{"compound": "Ba2ZrTe2S2", "space_group": "I4/mmm", "method": "r²SCAN+rVV10", "theoretical minimum vertical gap between the valence and conduction bands [eV]": 0.23, "theoretical E_g (with SOC) [eV]": 0.00}
{"compound": "MnSc2Se2S2", "space_group": "Cm", "method": "r²SCAN and PBEsol+U", "maximum squared thickness-shear coupling factor [%]": 0.5, "maximum effective transverse piezoelectric coefficient e_31,f [C/m²]": 0.20, "highest figure of merit for piezoelectric energy harvesting [GPa]": 0.25}
{"compound": "Ca3Si8P14", "space_group": "P21/c, No. 14", "method": "r2SCAN", "ε(0)": 13.8}
{"compound": "RhInF6", "space_group": "C2/m, No. 12", "system": "300 K", "method": "r²SCAN+rVV10", "phonon thermal conductivity in the a direction inside one 100 nm grain [W/(m K)]": 3.2, "κ_L along b in a single 100 nm grain [W/(m K)]": 0.93, "lattice thermal conductivity κ_L of an individual 100 nm crystallite along the c axis [W/(m K)]": 2.8}
{"compound": "Sr2Sb2O2S3", "space_group": "C2/m", "method": "r²SCAN with spin–orbit coupling", "Seebeck coefficient at zero doping and 600 K with 1/τ(E) ∝ DOS(E) [μV/K]": 96, "Seebeck coefficient at zero doping and 900 K with 1/τ(E) ∝ DOS(E) [μV/K]": 137}
{"compound": "Be2ZnSe3", "space_group": "Cc, No. 9", "system": "600 K", "method": "r2SCAN", "phonon thermal conductivity in the a direction inside one 100 nm grain [W/(m K)]": 4.8, "κ_L along b in a single 100 nm grain [W/(m K)]": 4.2, "lattice thermal conductivity κ_L of an individual 100 nm crystallite along the c axis [W/(m K)]": 5.0}
{"compound": "Bi3SbTe6", "space_group": "R-3m, No. 166", "system": "300 K", "method": "r²SCAN+rVV10", "3rd-order/2nd-order force ratio in percent for thermal displacements with classical statistics": 21, "four-phonon percentage of the total scattering rate of heat-carrying phonons": 7, "percentage of κ_lat carried by phonon coherences": 15}
{"compound": "Be2CdSe3", "space_group": "Fdd2, No. 43", "system": "300 K", "method": "r2SCAN", "phononic part of the thermal conductivity for heat flow along the crystallographic a axis [W/(m K)]": 6.7, "κ_ph ∥ b [W/(m K)]": 6.4, "lattice thermal conductivity along [001] [W/(m K)]": 6.6}
{"compound": "AuMg2Ca", "space_group": "Cmcm, No. 63", "method": "r2SCAN", "bulk resistivity at room temperature [μΩ-cm]": 13.0}
{"compound": "TaNdNaKO5", "space_group": "P4/nmm, No. 129", "system": "n-type carriers", "method": "HSE06", "S at carrier concentration 1e+18 cm⁻³ and T = 600 K [μV/K]": -576, "S at carrier concentration 1e+19 cm⁻³ and T = 600 K [μV/K]": -378, "S at carrier concentration 1e+20 cm⁻³ and T = 600 K [μV/K]": -190, "S at carrier concentration 1e+21 cm⁻³ and T = 600 K [μV/K]": -50}
{"compound": "PtMnNi2O8", "space_group": "P2/m, No. 10", "system": "300 K", "method": "r²SCAN+U", "median group velocity of heat-carrying phonons along the direction of highest thermal conductivity [km/s]": 2.7, "median relaxation time τ of the heat carriers in the direction of maximum thermal conductivity [ps]": 12}
{"compound": "Tl2SnCl6", "space_group": "Fm-3m", "system": "electrons", "method": "r²SCAN with spin–orbit coupling", "S at carrier concentration 1e+18 cm⁻³ and T = 600 K [μV/K]": -481, "S at carrier concentration 1e+19 cm⁻³ and T = 600 K [μV/K]": -286, "S at carrier concentration 1e+20 cm⁻³ and T = 600 K [μV/K]": -116}
{"compound": "MgS2O7", "space_group": "P-1", "system": "electrons", "method": "r²SCAN with spin–orbit coupling", "S at carrier concentration 1e+18 cm⁻³ and T = 300 K [μV/K]": -434, "S at carrier concentration 1e+19 cm⁻³ and T = 300 K [μV/K]": -241, "S at carrier concentration 1e+20 cm⁻³ and T = 300 K [μV/K]": -84, "S at carrier concentration 1e+21 cm⁻³ and T = 300 K [μV/K]": -18}
{"compound": "SZO", "space_group": "Imma, No. 74", "system": "n-type carriers", "method": "HSE06 with spin–orbit coupling", "S at carrier concentration 1e+18 cm⁻³ and T = 900 K [μV/K]": -641, "S at carrier concentration 1e+19 cm⁻³ and T = 900 K [μV/K]": -444, "S at carrier concentration 1e+20 cm⁻³ and T = 900 K [μV/K]": -257, "S at carrier concentration 1e+21 cm⁻³ and T = 900 K [μV/K]": -131}
{"compound": "ordered In0.125Ga0.875N", "space_group": "Cm, No. 8", "method": "r2SCAN", "hole Fröhlich polaron binding energy [meV]": 103, "Fröhlich binding energy for electrons [meV]": 35}
{"compound": "In7GeIrO8", "space_group": "F-43m, No. 216", "system": "n-type carriers", "method": "HSE06 with spin–orbit coupling", "S at carrier concentration 1e+18 cm⁻³ and T = 300 K [μV/K]": -261, "S at carrier concentration 1e+19 cm⁻³ and T = 300 K [μV/K]": -99, "S at carrier concentration 1e+20 cm⁻³ and T = 300 K [μV/K]": -27}
{"compound": "Sn4RuLi", "space_group": "I4/mcm, No. 140", "method": "r2SCAN", "plasma energy ħω_p along a [eV]": 3.0, "c-axis plasma frequency [eV]": 4.8}
{"compound": "BaAg2Te2", "space_group": "Pnma", "method": "r²SCAN+rVV10", "pressure shift rate of the highest-frequency vibrational mode [cm-1/GPa]": 6.0, "Grüneisen parameter of the highest-frequency mode": 1.90, "minimum Grüneisen coefficient of vibrational modes with wavenumbers of at least 50 cm-1": 1.6, "B_0 [GPa]": 46}
{"compound": "alpha-VO4Te", "space_group": "P21/c, No. 14", "system": "300 K", "method": "r²SCAN+U", "3rd-order/2nd-order force ratio in percent for thermal displacements with classical statistics": 14, "four-phonon percentage of the total scattering rate of heat-carrying phonons": 4, "percentage of κ_lat carried by phonon coherences": 5}
{"compound": "cadmium pyrophosphate", "space_group": "P-1, No. 2", "system": "n-type carriers", "method": "HSE06 with spin–orbit coupling", "S at carrier concentration 1e+18 cm⁻³ and T = 600 K [μV/K]": -477, "S at carrier concentration 1e+19 cm⁻³ and T = 600 K [μV/K]": -282, "S at carrier concentration 1e+20 cm⁻³ and T = 600 K [μV/K]": -112}
{"compound": "double perovskite strontium yttrium tantalate", "system": "300 K", "method": "r2SCAN", "phonon thermal conductivity in the a direction inside one 100 nm grain [W/(m K)]": 2.4, "κ_L along b in a single 100 nm grain [W/(m K)]": 2.3, "lattice thermal conductivity κ_L of an individual 100 nm crystallite along the c axis [W/(m K)]": 2.5}
{"compound": "PdNF", "space_group": "P-1", "method": "r²SCAN+rVV10", "average on-site force constant of Pd [N/m]": 275, "average on-site force constant of N [N/m]": 794, "average on-site force constant of F [N/m]": 103}
{"compound": "NaOH·H2O", "space_group": "Pbca", "system": "holes", "method": "HSE06 with spin–orbit coupling", "remark": "The holes are so heavy that they may hop rather than move in bands, which the calculation assumes", "S at carrier concentration 1e+18 cm⁻³ and T = 300 K [μV/K]": 816, "S at carrier concentration 1e+19 cm⁻³ and T = 300 K [μV/K]": 618, "S at carrier concentration 1e+20 cm⁻³ and T = 300 K [μV/K]": 421, "S at carrier concentration 1e+21 cm⁻³ and T = 300 K [μV/K]": 233}
{"compound": "L12 Ru3Nb", "method": "r2SCAN", "vibrational free energy at 50 K [meV/atom]": 28, "vibrational free energy at 100 K [meV/atom]": 25, "vibrational free energy at 200 K [meV/atom]": 6, "vibrational free energy at 298 K [meV/atom]": -24, "vibrational free energy at 600 K [meV/atom]": -159, "vibrational free energy at 1000 K [meV/atom]": -398}